Calculated properties

Formula	Space group	System	Theory	Remark	Result
W2PtAl3	R-3m	on the lattice of Ta2PtAl3	HSEsol+SOC	-	computed band gap 0.00 eV
Hf$_4$Fe$_3$Zn	P4/mmm, #123	-	DFT-PBEsol	without LO-TO splitting	maximum zone-center phonon frequency (no LO-TO splitting) 235 cm⁻¹
A15 Mo$_3$Sn	-	-	DFT-PBEsol	-	electronic density of states near the Fermi level (within about 0.2 eV) 0.550 states/eV per atom; arithmetic mean of the Voigt and Reuss shear moduli 111.7 GPa; E$_{VRH}$ 289.3 GPa; C$_{11}$ 428.1 GPa; C$_{12}$ 138.9 GPa; C$_{44}$ 93.89 GPa
PbB2O3F2	P31m	-	r²SCAN+rVV10	-	computed band gap 5.93 eV
CoAgAl$_6$	P$\bar{6}$m2, #187	-	EAM (force field)	-	average volume per atom 17.8 Å^3/atom
NaCu$_2$VS$_4$	P$\bar{4}$2m, #111	-	MACE-MPA-0 (machine-learned potential)	-	C$_{11}$ 63.32 GPa; C$_{12}$ 8.29 GPa; C$_{13}$ 9.38 GPa; C$_{33}$ 36.71 GPa; C$_{44}$ -1.14 GPa
C$_{20}$H$_{12}$I$_2$N$_4$O$_4$	Cc, #9	-	r²SCAN+D3(BJ)	-	hole effective mass (harmonic mean over directions) 1.391 m_e
ScCsSe2O8	P-3m1	-	MS2	doubtful	hole effective mass (harmonic mean over directions) 3.504 m_e